DFT results

Compound & Case & Method & Remark & Zn 1s XPS binding energy shift (initial-state approximation) referenced to the mean of all Zn sites in the defect-free film [eV] & Initial-state ΔBE(Zn 1s) vs. the same atom without the defect [eV] \\
\hline
underdense amorphous InGaZnO4 of density 5.53 g/cm³ & Zn atom (bonded to 4 O; 3.55 Å from the defect) at an O vacancy (charge +2; the missing O was bonded to 2 In, 1 Ga and 1 Zn; nearest metals Zn at 2.2 Å, In at 2.5 Å, In at 2.6 Å, Ga at 3.0 Å and Ga at 3.3 Å) & DFT-r2SCAN & not checked against measurements; a learned potential made the glass; includes a lasting rearrangement of the glass; without the cell's charged background, about 0.2 eV higher per unit of positive charge; with the core hole its sign may differ & 0.04 & 0.06 \\